Simulation summary

clean Cu(111), reaction CoCp(CO)2 → Co(CO)2* + C5H5* (CoCp(CO)2 = dicarbonyl(cyclopentadienyl)cobalt) at a full inhibitor layer of aniline (bound by aniline → C6H6N* + ½ H2; 5.4 per nm²), less one molecule per cell,, in-plane cell area 1.48 nm², pressure of the gas 10 Pa / transition-state theory on r2SCAN+rVV10 (remark: not checked against measurements; from a constrained structure, not a true saddle; the inhibitors move aside, over an unknown barrier; with estimated vibrations) / log₁₀ of the Arrhenius prefactor for the surface reaction starting from the adsorbed state, in s⁻¹, at 250 °C 12.6 / log10 of the forward rate constant from the adsorbed state (s⁻¹) at 250 °C -17.0
a-HfO2 (6.7 OH/nm²), reaction O-[C3H9Si]* + Y(MeCp)3 → O-Y(MeCp)2* + [C3H9Si]MeCp (Y(MeCp)3 = tris(methylcyclopentadienyl)yttrium) at a full inhibitor layer of (dimethylamino)trimethylsilane (bound by SiMe3(NMe2) + H* → SiC3H9* + C2H7N; 2.5 per nm²), less one molecule per cell,, in-plane cell area 1.19 nm², pressure of the gas 10 Pa / transition-state theory on r2SCAN+rVV10 (remark: not checked against measurements; a higher saddle may lie on the way; a spectator ligand has slipped on or left its metal; one patch of a glass that a learned potential made; with estimated vibrations) / log₁₀ of the Arrhenius prefactor for the surface reaction starting from the adsorbed state, in s⁻¹, at 250 °C 10.7 / log10 of the forward rate constant from the adsorbed state (s⁻¹) at 250 °C -23.2
clean Ru(0001), reaction [C2F3O2]* + HfCl4 → Cl* + [C2F3O2]HfCl3* at a full inhibitor layer of CF3COOH (bound by CF3COOH → C2O2F3* + ½ H2; 6.3 per nm²), less one molecule per cell,, in-plane cell area 1.57 nm², pressure of the gas 10 Pa / transition-state theory on r2SCAN+rVV10 (remark: not checked against measurements; from a constrained structure, not a true saddle; the top may be a constrained point on the way into the layer; with estimated vibrations) / log₁₀ of the Arrhenius prefactor for the surface reaction starting from the adsorbed state, in s⁻¹, at 250 °C 12.0 / log10 of the forward rate constant from the adsorbed state (s⁻¹) at 250 °C 0.7
hydroxylated monoclinic ZrO2(-111), with 4.5 bridging OH per nm², carrying the product of O-H* + Ru(cymene)(chd) → O-Ru(cymene)(chd·H)*, reaction Ru(cymene)(chd·H)* + H2 → Ru(chd·H)(H2)* + cymene (with the co-reactant's H-H bond parted), in-plane cell area 1.33 nm², pressure of the gas 10 Pa / transition-state theory on r2SCAN+rVV10 (remark: not checked against measurements; a higher saddle may lie on the way; a lower path may exist; the saddle covers only part of the step) / log₁₀ of the Arrhenius prefactor for the surface reaction starting from the adsorbed state, in s⁻¹, at 250 °C 12.7 / log10 of the forward rate constant from the adsorbed state (s⁻¹) at 250 °C 6.1
(110)-oriented W with a (2×1) superstructure of O in threefold hollows (one O per two surface W atoms), reaction MoO2Cl2 → MoOCl2* + O*, in-plane cell area 1.13 nm², pressure of the gas 10 Pa / transition-state theory on r2SCAN+rVV10 (remark: this method missed its lab check on sticking probabilities; a bond of the adsorbed molecule is much longer than in the gas; a higher saddle may lie on the way; a structure isn't fully relaxed; the path was followed in a higher electronic state; with estimated vibrations) / log₁₀ of the Arrhenius prefactor for the surface reaction starting from the adsorbed state, in s⁻¹, at 250 °C 13.2 / log10 of the forward rate constant from the adsorbed state (s⁻¹) at 250 °C 10.7
bare (100) face of TiN, reaction [C2H5O]* + Ru(chd)(CO)3 → [C2H5O]Ru(chd)(CO)2* + CO (Ru(chd)(CO)3 = tricarbonyl(1,3-cyclohexadiene)ruthenium) at a full inhibitor layer of ethanol (bound by EtOH → C2H5O* + ½ H2; 6.7 per nm²), less one molecule per cell,, in-plane cell area 1.78 nm², pressure of the gas 10 Pa / transition-state theory on r2SCAN+rVV10 (remark: not checked against measurements; from a constrained structure, not a true saddle; with estimated vibrations) / log₁₀ of the Arrhenius prefactor for the surface reaction starting from the adsorbed state, in s⁻¹, at 250 °C 11.3 / log10 of the forward rate constant from the adsorbed state (s⁻¹) at 250 °C -23.0
bare cubic TaN(100), distorted, reaction [C4H12NSi]* + Ta(NMe2)5 → NMe2* + [C4H12NSi]Ta(NMe2)4* (Ta(NMe2)5 = pentakis(dimethylamido)tantalum) at a full inhibitor layer of bis(dimethylamino)dimethylsilane (bound by SiMe2(NMe2)2 → SiC4H12N* + C2H6N*; 1.3 per nm²), 1.54 nm² cell, gas at 10 Pa / transition-state theory on r2SCAN+rVV10 (remark: not checked against measurements; from a constrained structure, not a true saddle; its electronic state is in doubt; the ideal slab's distortion is peculiar to this cell; with estimated vibrations) / log₁₀ of the Arrhenius prefactor for the surface reaction starting from the adsorbed state, in s⁻¹, at 250 °C 10.2 / log10 of the forward rate constant from the adsorbed state (s⁻¹) at 250 °C -42.8
amorphous MoO3 with 4.1 × 10¹⁴ OH/cm² (model of Mo native oxide), reaction MoCl5 → MoCl4* + Cl* at a full inhibitor layer of (dimethylamino)trimethylsilane (bound by SiMe3(NMe2) + H* → SiC3H9* + C2H7N; 2.7 per nm²), less one molecule per cell,, in-plane cell area 1.46 nm², pressure of the gas 10 Pa / transition-state theory on r2SCAN+rVV10 (remark: not checked against measurements; a structure isn't fully relaxed; a surface atom is drawn up, over an unknown barrier; from a constrained structure, not a true saddle; one patch of a glass that a learned potential made; with estimated vibrations) / log₁₀ of the Arrhenius prefactor for the surface reaction starting from the adsorbed state, in s⁻¹, at 400 °C 13.2 / log10 of the forward rate constant from the adsorbed state (s⁻¹) at 400 °C 3.0
amorphous SiO2 with 4.1 OH per nm², reaction Mo(MeCp)(CO)2(NO) → Mo(MeCp)(CO)(NO)* + CO (Mo(MeCp)(CO)2(NO) = dicarbonyl(methylcyclopentadienyl)(nitrosyl)molybdenum) at a full inhibitor layer of acetic acid (bound by AcOH + OH* → C2H3O2* + H2O; 3.4 per nm²), less one molecule per cell,, 1.45 nm² cell, gas at 10 Pa / transition-state theory on r2SCAN+rVV10 (remark: not checked against measurements; an unconfirmed saddle; one patch of a glass that a learned potential made; the slab has a lower form; with estimated vibrations) / log₁₀ of the Arrhenius prefactor for the surface reaction starting from the adsorbed state, in s⁻¹, at 250 °C 12.0 / log10 of the forward rate constant from the adsorbed state (s⁻¹) at 250 °C -5.7
Mo(110), with half a layer of O in threefold hollows (2×1), reaction MoO2Cl2 → MoO2Cl* + Cl* at a full inhibitor layer of butanethiol (bound by BuSH → C4H9S* + ½ H2; 5.0 per nm²), 1.82 nm² cell, gas at 10 Pa / transition-state theory on r2SCAN+rVV10 (remark: not checked against measurements; from a constrained structure, not a true saddle; the inhibitors move aside, over an unknown barrier; the top may be a constrained point on the way into the layer; with estimated vibrations) / log₁₀ of the Arrhenius prefactor for the surface reaction starting from the adsorbed state, in s⁻¹, at 400 °C 12.2 / log10 of the forward rate constant from the adsorbed state (s⁻¹) at 400 °C 4.7
clean Co(0001), reaction [C4H7O]* + Hf(NMe2)4 → NMe2* + [C4H7O]Hf(NMe2)3* (Hf(NMe2)4 = tetrakis(dimethylamido)hafnium) at a full inhibitor layer of butanal (bound by butanal → C4H7O* + ½ H2; 6.1 per nm²), in-plane cell area 1.47 nm², pressure of the gas 10 Pa / transition-state theory on r2SCAN+rVV10 (remark: not checked against measurements; from a constrained structure, not a true saddle; with estimated vibrations) / log₁₀ of the Arrhenius prefactor for the surface reaction starting from the adsorbed state, in s⁻¹, at 250 °C 9.9 / log10 of the forward rate constant from the adsorbed state (s⁻¹) at 250 °C -55.8
bare NiAl(110), reaction [C4H9S]* + Ru(EtCp)2 → EtCp* + [C4H9S]Ru(EtCp) (Ru(EtCp)2 = bis(ethylcyclopentadienyl)ruthenium) at a full inhibitor layer of butanethiol (bound by BuSH → C4H9S* + ½ H2; 6.5 per nm²), 0.92 nm² cell, gas at 10 Pa / transition-state theory on r2SCAN+rVV10 (remark: not checked against measurements; a surface atom is drawn up, over an unknown barrier; an inhibitor lifts off the surface, over an unknown barrier; crowded by its periodic images; from a constrained structure, not a true saddle; with estimated vibrations) / log₁₀ of the Arrhenius prefactor for the surface reaction starting from the adsorbed state, in s⁻¹, at 250 °C 14.0 / log10 of the forward rate constant from the adsorbed state (s⁻¹) at 250 °C -37.4